DFT results

Q: What does DFT (r2SCAN) give for Ra2CeOsO6 (space group Fm-3m)?
A: The average volume per atom is 15.6 Å³/atom.